| Crystal | Theory | Atoms swapped into the seed [%] |
|---|---|---|
| −2%-strained Al(100) surface at 270 K under an incident Al flux of 0.05 ML/s | PBE hop and exchange barriers with kinetic Monte Carlo | 0.0 |
| Cu on Rh(100), at 400 K and 0.03 ML/s | PBE hop and exchange barriers with kinetic Monte Carlo | 0.0 |
| Ag deposited at 428 K and 100 ML/s on Pd(100) under +2% strain | PBE hop and exchange barriers with kinetic Monte Carlo | 0.0 |